Calculated properties

* MgYAu2 (Amm2): PBEsol+SOC (remark: doubtful: it includes the strain energy of another functional's geometry) structural energy difference relative to the P63/mmc form 94.55 meV atom⁻¹
* IrSn (Pm-3m): RPA@r2SCAN structural energy difference relative to the P63/mmc form 326.2 meV atom⁻¹